Simulation summary

Within PBEsol ΔSCF on r2SCAN+rVV10 geometries, a surface Hf atom (bonded to 6 O, and to Cl of the adsorbate; 1.1 Å below the adsorbate-free surface's top heavy atom; Hf-O 2.04 to 2.22 Å, Hf-adsorbate Cl 2.73 Å) beside intact adsorbed SiCl4 on surface-hydroxylated m-HfO$_2$(001) (7.6 OH_br/nm²) (adsorbed at a surface density of 0.95 × 10¹⁴ per cm²) (remark: its lab check passed, but had no case like this; less sure for a transition metal in a compound) is found to have a core-level Hf 4f7/2 binding-energy shift (relative to the substrate's own line) of 0.45 eV.

Within rev-vdW-DF2//r2SCAN+rVV10, the ligand transfer F* + HBr → Br* + HF, which hands Br to a top Si atom (originally bonded to 3 O and 1 F) on low-cristobalite SiO$_2$(101) with 4.9 F per nm² (simulation cell with a 1.63 nm² cross-section parallel to the surface) (remark: not checked against measurements) is found to have an adsorption energy before reaction (negative if bound) of -0.18 eV, a reaction energy (from the separated reactants to the separated products) of 0.55 eV, a reaction energy (from the separated reactants to the adsorbed products, before desorption) of 0.40 eV and a desorption energy of the gaseous product of 0.14 eV.